Computed values

GGA-PBE run on SrGa4 (I4/mmm) finished: formation energy per atom = -0.4 eV atom⁻¹
r²SCAN run on ZrMn6Ga2Ge4 (No. 191) finished: formation energy per atom = -0.3 eV atom⁻¹